Simulation summary

Task: estimate the r²SCAN result for LaYAg3Zn (space group Cm) (+1% biaxial strain in the (100) plane).
Answer: cell length a 10.78 Å, lattice parameter b 4.707 Å, lattice parameter c 7.258 Å, crystallographic density Dx 7.513 g cm⁻³, average nearest-neighbor distance 2.835 Å and smallest first-neighbour distance of zinc 2.647 Å

Task: estimate the r²SCAN result for NaAgTa2N4 (space group P1) (at 8 GPa).
Answer: cell length a 5.703 Å, lattice parameter b 5.710 Å, lattice parameter c 11.26 Å, crystallographic density Dx 8.056 g cm⁻³, average nearest-neighbor distance 2.017 Å and smallest first-neighbour distance of sodium 2.286 Å

Task: estimate the GGA-PBEsol result for Hf4FeCu3 (space group Pmmm, orthorhombic) (+2.4% biaxial strain in the (001) plane).
Answer: cell length a 3.188 Å, lattice parameter b 4.640 Å, lattice parameter c 8.816 Å, crystallographic density Dx 12.23 g cm⁻³, average nearest-neighbor distance 2.693 Å and smallest first-neighbour distance of copper 2.702 Å

Q: What does rVV10 give for C6H14N2Te10 (space group P-1, triclinic) (-1.6% uniaxial strain along [100])?
A: The cell length a is 5.911 Å, the lattice parameter b is 9.290 Å, the lattice parameter c is 11.37 Å, the crystallographic density Dx is 4.058 g cm⁻³, the average nearest-neighbor distance is 1.527 Å and the smallest first-neighbour distance of hydrogen is 1.101 Å.

Q: What does r²SCAN give for Rh4CuNiAl6 (space group C2/m, monoclinic)?
A: The cell length a is 8.407 Å, the lattice parameter b is 5.884 Å, the lattice parameter c is 6.754 Å, the crystallographic density Dx is 7.409 g cm⁻³, the average nearest-neighbor distance is 2.546 Å and the lattice parameter β (conventional cell) is 111.0 deg.

Q: What does r²SCAN give for TaGeW2Si2 (space group Amm2) (at 10 GPa)?
A: The cell length a is 3.311 Å, the lattice parameter b is 4.228 Å, the lattice parameter c is 12.32 Å, the crystallographic density Dx is 13.05 g cm⁻³, the average nearest-neighbor distance is 2.545 Å and the smallest first-neighbour distance of germanium is 2.610 Å.

Task: estimate the GGA-PBEsol result for ordered Ge1.5Si1.5N4 (space group R3, rhombohedral) (-0.75% biaxial strain in the (0001) plane).
Answer: cell length a 9.307 Å, lattice parameter c 5.780 Å, crystallographic density Dx 4.759 g cm⁻³, average nearest-neighbor distance 1.759 Å, smallest first-neighbour distance of nitrogen 1.730 Å and d_max from N to its first coordination shell 1.854 Å

Q: What does r²SCAN give for Mg4CuPdGe2 (space group P-6m2, hexagonal) (+1% uniaxial strain along [1-100])?
A: The cell length a is 4.359 Å, the lattice parameter c is 8.679 Å, the crystallographic density Dx is 4.835 g cm⁻³, the average nearest-neighbor distance is 2.683 Å, the smallest first-neighbour distance of palladium is 2.503 Å and the d_max from Pd to its first coordination shell is 2.514 Å.